DFT results

With r2SCAN+rVV10, we obtain for w-Al0.574Sc0.213Y0.213N with a 180° domain wall on (10-10) (IDB* zigzag inversion boundary, a single random decoration of 216 lattice sites) an average bond length of Al in the domain interior of 1.928 angstrom, an average bond length of Sc in the domain interior of 2.104 angstrom, an average bond length of Y in the domain interior of 2.267 angstrom, a mean Al bond length at the domain wall of 1.923 angstrom, a mean Sc bond length at the domain wall of 2.110 angstrom and a mean Y bond length at the domain wall of 2.248 angstrom. Calculations on gaseous Ti(C5Me5) (name: (pentamethylcyclopentadienyl)titanium) with B2GP-PLYP-D3(BJ)//ωB97X-D3(BJ) (remark: not checked against measurements; a ground state's spin is unsure) yield a vertical ionisation energy (VIE) of 5.22 eV, an IE_ad of 5.17 eV, an electron affinity E(optimized neutral) − E(optimized anion) of 0.45 eV and an anion VDE of 0.45 eV. With r2SCAN ΔSCF on r2SCAN+rVV10 geometries, we obtain for an N atom (in a molecule with no bond to the surface; bonded to H and 2 Si; accepting an H bond from O, donating an H bond to O) of intact adsorbed SiMe3(NHSiMe3) on InGaZnO4 (amorphous, 6.9 surface OH per nm²) (areal coverage of 0.86 per square nanometer) (remark: not checked against measurements; one small patch, and a learned potential made the glass; the surface is metastable, as it has a lower form) a core-level N 1s binding-energy shift (relative to N bonded to H and 2 Si in gaseous SiMe3(NHSiMe3)) of -0.55 eV, an initial-state part of the N 1s shift (relative to N bonded to H and 2 Si in gaseous SiMe3(NHSiMe3)) of 0.57 eV and a final-state (screening) part of the N 1s shift (relative to N bonded to H and 2 Si in gaseous SiMe3(NHSiMe3)) of -1.12 eV. With r2SCAN, we obtain for the 36 In atoms in amorphous multicomponent oxide with In, Ga and Zn cations in a mole ratio of 2:1:1 (undefected host, quenched structure no. 5) (remark: not checked against measurements; a learned potential made the glass) an initial-state contribution to the indium 1s binding-energy shift, averaged over the 4 atoms bonded to 4 O and referenced to the average of all indium atoms of 0.26 eV, an initial-state contribution to the indium 1s binding-energy shift, averaged over the 17 atoms bonded to 5 O and referenced to the average of all indium atoms of 0.03 eV and an initial-state contribution to the indium 1s binding-energy shift, averaged over the 15 atoms bonded to 6 O and referenced to the average of all indium atoms of -0.10 eV. With LAK + Landauer transport, we obtain for aluminum at a Σ13 (510)[001] symmetrical tilt grain boundary in body-centered cubic molybdenum (solute in place of Mo, solute density per area 1.32 nm⁻²) (remark: the same calculation in r2SCAN missed its lab check on pure metals' clean boundaries; may not be converged) a change in specific resistance relative to the clean grain boundary of 0.097 fΩ m², an AR of 0.721 fΩ m², an electron reflection coefficient R (mean) of 46.2 % and a G/A (Landauer) of 0.6408 ×10¹⁵ S/m². With RPBE, we obtain for CO on θ-TaN(0001) capped by one full layer of NH standing in for the next N layer (associative (non-dissociative) adsorption at 1.12 nm⁻²) (remark: not checked against measurements; an idealized termination; a bond of the surface opens) an E_ads (negative for stable adsorption) of -0.19 eV. Calculations on the band of the Hf-Cl stretch of Cl bonded to Hf (one mode per cell) at the reacting site after the step O-HfCl3* + H2O → O-HfCl2(OH)* + HCl (earlier: HfCl4 binds at O-H and loses Cl as HCl) on alpha-cristobalite SiO2 (101) surface carrying 4.9 × 10¹⁴ single silanols/cm² (1.6 nm² surface cell) with rev-vdW-DF2 (remark: the product may have lower forms) yield a mean bond distance of the stretching bonds of 2.344 angstrom. With PBEsol on rescaled r2SCAN geometries, we obtain for a free-standing (001) slab, 2.28 nm thick, of TaP (I41md, No. 109) (thickness: 16 atomic layers, surfaces: nonequivalent, top termination: Ta, temperature: 300 K, current direction: less conductive in-plane <100>) (remark: not checked against measurements; functionals differ widely on its moments) a ballistic conductance per width G/W at -0.2 eV relative to the Fermi level of 12.3 G₀/nm, a ballistic conductance per width G/W at -0.1 eV relative to the Fermi level of 10.6 G₀/nm, a ballistic conductance per width G/W at +0.1 eV relative to the Fermi level of 7.49 G₀/nm and a ballistic conductance per width G/W at +0.2 eV relative to the Fermi level of 6.62 G₀/nm. With HSE06 on r2SCAN+rVV10 geometries, we obtain for TiO2 in the α-PbO2 structure with 2 Ti replaced by Al and 1 oxygen vacancy in a cell of 12 formula units (P1, one SQS, σij = 0) (remark: not checked against measurements; the α-PbO2-type cell's phonons weren't tested) a computed band gap of 4.27 eV. With rev-vdW-DF2, we obtain for HCl adsorbed on the Si-terminated C54-TiSi2(111) surface precovered with 8.8 Si atoms/nm² (supercell area of 1.36 nm²) a Cl-H bond length of the adsorbed species of 1.32 angstrom. Calculations on lone Cr atom on a substrate-free pristine hexagonal bilayer SiO2 membrane (adsorbed state, 84-atom supercell of the sheet) with r2SCAN+rVV10 yield a HOMO energy referenced to vacuum at the atom-bearing face of -3.84 eV and an E_LUMO − E_vac (atom side) of -2.53 eV. With r2SCAN, we obtain for Be replacing Si in sinoite (Si2ON2) (remark: this charge state isn't settled) a closest beryllium–oxygen distance, charge state +1 of 1.55 angstrom and a Be displacement from the ideal lattice site, charge state +1 of 0.03 angstrom. Calculations on the reaction Ru(dmbd)(CO)3 → C9H9O3Ru* + H* (by C-H scission; Ru(dmbd)(CO)3 = tricarbonyl(2,3-dimethylbutadiene)ruthenium) at a full inhibitor layer of 3-hexyne (bound by hexyne → C6H9* + ½ H2; 3.2 per nm²) on clean Ru(0001) surface (surface cell area 1.57 nm²) with rev-vdW-DF2//r2SCAN+rVV10 (remark: not checked against measurements; the inhibitors move aside, over an unknown barrier) yield a transition-state level, with the zero of energy at the separated reactants of 1.82 eV, an Ea from the adsorbed state of 2.19 eV and an increase in TS energy caused by the inhibitor, relative to the uninhibited surface, each at its best site of 5.00 eV. With PBEsol on HSE06 geometries, we obtain for Sn replacing Zn in zincite (ZnO) (charge +1, spin 1/2, about C3v symmetry, nucleus: Zn with 4 O at 1.94 to 2.05 Å, 3.29 Å from the atom with the most spin, mean of 3 alike) (remark: probably depends on the cell's size; the isotropic part lacks core polarization) an a_iso(⁶⁷Zn) of 13.1 MHz and a ⁶⁷Zn dipolar hyperfine coupling T (A∥ = a_iso + 2T) of 0.20 MHz. With CCSD(T)//ωB97X-D3(BJ), we obtain for the polar dissociation of an isolated ZrS2 molecule to ZrS⁺ and S⁻ by electron impact (remark: not checked against measurements) a thermochemical onset at 0 K of 9.99 eV. Calculations on the gas-phase reaction RuCpI(CO)2 → RuI(CO)2 + Cp with ωB97M-V//PBE0-D3(BJ) (remark: not checked against measurements) yield a bond strength as the dissociation enthalpy at T = 298 K of 373.3 kJ mol⁻¹, a ΔGr at 298 K and 1 bar of 307 kJ mol⁻¹, a ΔGr at 500 K and 1 bar of 262 kJ mol⁻¹ and a ΔGr at 700 K and 1 bar of 218 kJ mol⁻¹.